DFT results

At the r²SCAN level, LaAm5N6 (space group C2/m) shows a lanthanum 5d density of states at the Fermi energy per eV per lanthanum atom of 0.17, a lanthanum 4f density of states at the Fermi energy per eV per lanthanum atom of 0.031, an americium 6d density of states at the Fermi energy per eV per americium atom of 0.19, an americium 5f density of states at the Fermi energy per eV per americium atom of 1.45 and a nitrogen 2p density of states at the Fermi energy per eV per nitrogen atom of 0.14. According to r2SCAN+rVV10, CuTlRbBr4 (space group P-1) has a Cu-projected spin moment magnitude from a calculation with spin-orbit coupling of 0.45 μB. At the r2SCAN+rVV10 level, GaLa2P (space group Cmcm) shows a formation energy per atom of -1.24 eV atom⁻¹. According to r2SCAN+rVV10 shifted to the HSE06 gap, MgCu2Br4 (space group I-42m) has a long-wavelength index of refraction of 1.92, a clamped-ion dielectric permittivity ε(∞) of 3.68, an index of refraction at 589 nm of 1.97, a birefringence Δn at long wavelengths of 0.020, a birefringence at a wavelength of 589 nm of 0.026 and an Abbe coefficient of 24. According to r²SCAN, Ta8Ba20O39 (space group C2) has a rigidity modulus of 43.3 GPa, an E of 113 GPa, a lateral contraction ratio ν of 0.30, a density ρ of 7.05 g cm⁻³, a bulk modulus of 94.5 GPa and a universal elastic anisotropy index of 0.20. At the r²SCAN level, Cs2CdSe2O6 (space group R-3m) shows a Se-site Vzz of -33.6 ×10²¹ V/m², a selenium electric field gradient (EFG) asymmetry parameter of 0.00, an O-site Vzz of 13.4 ×10²¹ V/m², an oxygen electric field gradient (EFG) asymmetry parameter of 0.18, a modulus of the oxygen nuclear quadrupole coupling e²Qq/h of 8.28 MHz and an O NQR frequency ν_NQR (highest line) of 2.47 MHz. At the r²SCAN level, Sr2MgAg2Zn (space group Ibam) shows a perceptual lightness L* of 88, a CIELAB a* of -1, a CIELAB b* of 0.00 and a C* (CIELAB color) of 1. At the HSE06 level, Tl2PbGeCl6 (space group C2/m) shows a calculated Eg (direct) of 2.61 eV, a calculated band gap with SOC of 1.92 eV and a calculated Eg^dir (with SOC) of 1.92 eV. At the r²SCAN level, Sc6As2Te3S (space group C2/m) shows a stiffness coefficient c44 of 74.0 GPa, a stiffness coefficient c55 of 47.6 GPa, a stiffness coefficient c66 of 40.5 GPa, a stiffness coefficient c15 of 14.1 GPa, a stiffness coefficient c25 of -8.6 GPa and a stiffness coefficient c35 of -6.9 GPa. At the r2SCAN+rVV10 level, C10H4Fe2O7S (space group P-1) shows a ΔE(VB1–VB2) of 0.02 eV. At the r²SCAN level, SnGa5SrBa4 (space group P-6m2) shows a reflection dip wavelength λ_dip of 420 nm and a reflectivity at the bottom of the spectral dip of 48 %. According to r²SCAN, PbK2F4 (space group Pbam) has a rigidity modulus of 13.6 GPa, an E of 35.9 GPa, a lateral contraction ratio ν of 0.32, a density ρ of 4.46 g cm⁻³, a bulk modulus of 30.4 GPa and a universal elastic anisotropy index of 0.73. At the r²SCAN level, Ag3PtSr2 (space group Cm) shows a N(EF) of 0.32 per eV per atom. According to r²SCAN, Ti4Ag3YO12 (space group Im-3) has a 4d-projected electron count per Ag site in the occupied bands of 9.5, a band center ε_4d − EF of occupied Ag states of -3.31 eV, a 4d-projected electron count per Y site in the occupied bands of 1.1, a band center ε_4d − EF of occupied Y states of -4.06 eV, a 3d-projected electron count per Ti site in the occupied bands of 2.0 and a band center ε_3d − EF of occupied Ti states of -4.66 eV. According to r2SCAN+rVV10, Cs3GeSe3 (space group C2/c) has a Ge-site Vzz of -3.01 ×10²¹ V/m², a germanium electric field gradient (EFG) asymmetry parameter of 0.47, a modulus of the germanium nuclear quadrupole coupling e²Qq/h of 14.3 MHz and a Ge NQR frequency ν_NQR (highest line) of 2.34 MHz. At the r²SCAN level, HfInCsF6 (space group P312) shows a m* of holes parallel to the (001) plane of 5.8 m_0 and a c-axis hole effective mass of 10 m_0. According to r2SCAN+rVV10, C13H8Br2O (space group Ccc2) has an electron effective mass me* along the b direction of 4.6 m_0, an electron m* (∥ a) of 9.5 m_0 and an electron effective mass along c of 9.9 m_0. At the r²SCAN level, InCa2O3F (space group P4/nmm) shows a mean Bader basin volume V_Bader of Ca of 13.2 Å³, a mean Bader basin volume V_Bader of In of 10.9 Å³, a mean Bader basin volume V_Bader of O of 15.7 Å³ and a mean Bader basin volume V_Bader of F of 17.1 Å³. According to r²SCAN, Zn2Ge3O8 (space group P4332) has a K/G of 2.46, a longitudinal acoustic velocity of 6.63 km s⁻¹, a shear sound velocity of 3.40 km s⁻¹, an average acoustic velocity of 3.81 km s⁻¹, a Debye temperature θD of 516 K and a minimum lattice contribution to the thermal conductivity of 1.5 W m-1 K-1. According to r²SCAN, HgLiN (space group F-43m) has a minimum Hg–N interatomic distance of 2.36 angstrom and a minimum Li–N interatomic distance of 2.36 angstrom. According to r2SCAN+rVV10, PrOI (space group P4/nmm) has an average Pr Bader charge of 2.12 e, an average O Bader charge of -1.40 e and an average I Bader charge of -0.72 e. At the r2SCAN+U level, NiSm2BaO5 (space group Immm) shows a modulus of the nickel nuclear quadrupole coupling e²Qq/h of 49.1 MHz and a Ni NQR frequency ν_NQR (highest line) of 24.5 MHz. At the r²SCAN level, FeSiP6 (space group C2/m) shows a B0 of 132 GPa. According to r2SCAN+U, CsNiPO4·6H2O (space group F-43m) has a 5p-projected electron count per Cs site in the occupied bands of 6.0, a normalized first moment of the occupied Cs 5p projected density of states about the VBM of -6.51 eV, a 3d-projected electron count per Ni site in the occupied bands of 8.2, a normalized first moment of the occupied Ni 3d projected density of states about the VBM of -1.72 eV, a 1s-projected electron count per H site in the occupied bands of 0.4 and a normalized first moment of the occupied H 1s projected density of states about the VBM of -7.03 eV. At the r²SCAN level, Y2Pd4Ga3Al (space group P-4m2) shows an absorption cross section per particle volume (C_abs/V) for a small sphere immersed in water, 400 to 700 nm of 28 μm²/μm³ and an absorption cross section per particle volume (C_abs/V) for a small sphere immersed in water, 700 to 1350 nm of 4.3 μm²/μm³. At the r²SCAN level, Ni3Y5 (space group P63/mcm) shows a density ρ of 5.70 g cm⁻³. According to r²SCAN, MnNiS3 (space group R-3) has a K/G of 1.52, a longitudinal acoustic velocity of 6.26 km s⁻¹, a shear sound velocity of 3.71 km s⁻¹, an average acoustic velocity of 4.11 km s⁻¹, a Debye temperature θD of 487 K and a minimum lattice contribution to the thermal conductivity of 1.2 W m-1 K-1. At the r2SCAN+rVV10 level, TiBaSe3 (space group C2221) shows an ε″ (interband, 3 eV) of 7.9 and an ε″ (interband, 5 eV) of 6.7. At the r²SCAN level, Ga2PtZr5 (space group I4/mcm) shows an average Zr Bader charge of 1.19 e, an average Pt Bader charge of -2.72 e and an average Ga Bader charge of -1.60 e. According to r²SCAN, Sn3Cd3La2 (space group Pmmm) has a N(EF) of 0.48 per eV per atom. At the r²SCAN level, Nb2Ta2Ti (space group C2/m) shows a reflection dip wavelength λ_dip of 540 nm and a reflectivity at the bottom of the spectral dip of 46 %. At the r2SCAN+U level, Fe3NbV2P6O24 (space group R3) shows an energy offset ΔE to the next same-spin valence band of 0.00 eV and an absolute energy difference between the majority- and minority-spin VBMs of 0.32 eV.